First-principles data

Within MS2, magnesium on the aluminum site (Mg_Al) (site 3 of 4) in Ga3Al5N8 (No. 6) (1-in-10 replacement) is found to have a net μ_spin per cell of 0.945 Bohr magnetons and a max. atomic spin moment m_s of 0.272 Bohr magnetons.
Within r2SCAN+SOC, neutral antisite germanium on the selenium sublattice (Ge_Se) (site 1 of 3) in SnGe6Se3Te4 (No. 8) (56-site supercell, all Δμ = 0 relative to the elemental phases) (remark: doubtful: it includes the strain energy of another functional's geometry) is found to have a defect formation energy of 1.63 eV.
Within DFT-PBEsol, Sr3Au2Sn2Pb2 (Cm) is found to have a ρ_calc of 8.403 g/cm3, a ⟨d_NN⟩ of 2.949 angstrom, an a of 11.58 angstrom, a unit-cell parameter b of 4.919 angstrom, a c-axis lattice parameter of 9.430 angstrom and a conventional unit cell angle β of 105.7 °.
A slab model of the (11-20) surface of CaGe2 (ca. 10 Å thick) was studied in AM05, where its work function φ equals 3.30 eV.
Within DFT (r2SCAN), zinc on the palladium site (Zn_Pd) in La4PdAg3 (No. 123) (1-in-4 replacement) is found to have an a of 3.772 angstrom, a c-axis lattice parameter of 15.20 angstrom, an average distance from the dopant site to its 8 nearest neighbors of 3.250 angstrom and a volume change per atom of 0.358 %.
Within DFT (r2SCAN), a (010) slab of Ga3Al2P5 (No. 44) (t_film = 9.6 Å) is found to have an electron affinity (EA) of 4.52 eV.
Mg4SnSb (No. 123) was studied in PET-OMat-S (machine-learned potential) (remark: without LO-TO splitting), where its highest optical phonon frequency at Γ equals 217 cm-1.
Within DFT (r2SCAN), calcium on the magnesium site (Ca_Mg) (site 1 of 2) in Mg3VO4 (No. 65) (1-in-12 replacement) is found to have a net μ_spin per cell of 0.000 Bohr magnetons and a max. atomic spin moment m_s of 2.336 Bohr magnetons.
Within vdW-DF-cx, the (11-20) surface of CoPt2Ni (R-3m) (5.3 Å film) is found to have a net magnetization of 0.88 μB/atom.
Within r2SCAN+D3(BJ), Sb substituting for Mo in ZnMoO4 (P2/c) (1 in 4) is found to have a ΔE_sub of 4.34 eV.
L12 Pt3Pb was studied in PET-OMat-S (machine-learned potential), where its VRH shear modulus G equals 40.28 GPa, its Young's modulus (Voigt–Reuss–Hill average) equals 112.2 GPa, its single-crystal elastic constant C11 equals 216.1 GPa, its single-crystal elastic constant C12 equals 151.5 GPa, its single-crystal elastic constant C44 equals 46.73 GPa and its Poisson's ratio from the Hill-averaged bulk and shear moduli equals 0.392.
Within optB88-vdW, zinc on the indium site (Zn_In) (site 1 of 3) in YSc2In3N6 (No. 25) (1-in-6 replacement) (remark: doubtful: it includes the strain energy of another functional's geometry) is found to have a ΔE_sub of 0.85 eV.
A neutral nitrogen interstitial defect (N_i) in SrMg2Zn2 (No. 139) (25-site supercell, all Δμ = 0 relative to the elemental phases) was studied in DFT-PBEsol, where its defect formation energy equals -0.78 eV.
The (110) surface of Pb2CdSSe2 (I4mm) (11.9 Å film) was studied in hybrid DFT (HSE06), where its ⟨d_NN⟩ equals 2.727 angstrom, its film thickness measured between the outermost atomic centers equals 9.075 angstrom and its separation of the closest pair of atoms equals 2.557 angstrom.
Within DFT (r2SCAN), Au substituting for Pt in TiTaPtAl3 (Amm2) (1 in 6) is found to have an a of 3.885 angstrom, a unit-cell parameter b of 3.889 angstrom, a c-axis lattice parameter of 12.44 angstrom, an average distance from the dopant site to its 12 nearest neighbors of 2.833 angstrom and a volume change per atom of 0.484 %.
Within DFT (r2SCAN), cadmium on the aluminum site (Cd_Al) in Zr6AlC4 (No. 11) (1-in-4 replacement) is found to have an a of 3.392 angstrom, a unit-cell parameter b of 17.81 angstrom, a c-axis lattice parameter of 5.889 angstrom, an average distance from the dopant site to its 6 nearest neighbors of 2.858 angstrom and a volume change per atom of 0.557 %.